- B33 NiZr(010) slab (Cmcm, #63), film thickness 5.0 Å: PBE electronic density of states near the Fermi level (within about 0.2 eV) 1.003 states/eV per atom